Simulation summary

With PBE0-D3(BJ)//ωB97X-D3(BJ), we obtain for the gas-phase chlorination of molybdenocene dihydride by SiCl4 to Cp2Mo(H)Cl, with SiHCl3 as coproduct (remark: not checked against measurements) an activation enthalpy at 298 K (from separated reactants, singlet path) of 128.1 kJ/mol.
Calculations on the gas-phase abstraction Cu(P(CH3)3)Cp + H → Cu(P(CH2)(CH3)2)Cp + H2 with PBE0-D3(BJ)//ωB97X-D3(BJ) (remark: the same calculation in ωB97M-V missed its lab check on activation energies) yield an activation enthalpy at 298 K (from separated reactants, doublet path) of 20.5 kJ/mol.
With r²SCAN-D4//ωB97X-D3(BJ), we obtain for Sn(CH3)4 + AlCl3 → Sn(CH3)3Cl + Al(CH3)Cl2 (gas-phase ligand exchange) (remark: not checked against measurements; the saddle lies below the separated products) an activation enthalpy at 298 K (from separated reactants, singlet path) of -2.9 kJ/mol.
Calculations on the gas-phase protolysis IrF6 + (CH3)2NNH2 → Ir(CH3N(CH3)NH)F5 + HF with PW6B95-D3(BJ)//ωB97X-D3(BJ) (remark: the same calculation in ωB97M-V missed its lab check on activation energies; strong spin-orbit coupling is left out) yield an activation enthalpy at 298 K (from separated reactants, quartet path) of -85.0 kJ/mol.
With PBE0-D3(BJ)//ωB97X-D3(BJ), we obtain for the reaction of WBr3F2 with HF to form WBr2F3 and HBr in the gas phase (remark: the same calculation in ωB97M-V missed its lab check on activation energies; the saddle lies below the separated products; strong spin-orbit coupling is left out) an activation enthalpy at 298 K (from separated reactants, doublet path) of -16.2 kJ/mol.
Calculations on the gas-phase insertion reaction of GeH2 with SiBr4 giving GeH2BrSiBr3 with PW6B95-D3(BJ)//ωB97X-D3(BJ) (remark: the same calculation in ωB97M-V missed its lab check on activation energies) yield an activation enthalpy at 298 K (from separated reactants, singlet path) of -13.5 kJ/mol.